Calculated properties

When a (110) superlattice of perovskite SrTiO3 and BaTiO3 (3 and 1 cation planes in turn, stress-free, space group Pm, pseudocubic axes a ≤ b) is calculated with PBEsol on r²SCAN+rVV10 geometries (remark: not checked against measurements), the avg. Sr Born effective charge (BEC, aa component) is 2.58 e, the average Sr Born charge Z* parallel to b is 2.58 e, the mean Born effective charge Z*_cc of Sr is 2.56 e, the avg. Ba Born effective charge (BEC, aa component) is 2.74 e, the average Ba Born charge Z* parallel to b is 2.74 e and the mean Born effective charge Z*_cc of Ba is 2.77 e.
We ran PBEsol on r²SCAN+rVV10 geometries on perovskite-type SrTiO3 co-doped on the Ti sublattice with 1 Al and 1 Nb per 4 formula units (lowest-energy configuration found, zero stress, space group P4/m, pseudocubic axes with a ≤ b ≤ c) (remark: not checked against measurements) and found that its avg. Sr Born effective charge (BEC, aa component) is 2.53 e, its average Sr Born charge Z* parallel to b is 2.53 e, its mean Born effective charge Z*_cc of Sr is 2.63 e, its avg. Nb Born effective charge (BEC, aa component) is 8.29 e, its average Nb Born charge Z* parallel to b is 8.29 e and its mean Born effective charge Z*_cc of Nb is 6.24 e.